| Formula | Symmetry | Method | Incompressibility [GPa] |
|---|---|---|---|
| ZrMnCo2Ir2Al2 | P-4m2, no. 115 | r2SCAN meta-GGA | 195 |
| C8H10Cl2O2Ru | P-1, no. 2 | r2SCAN+rVV10 | 16 |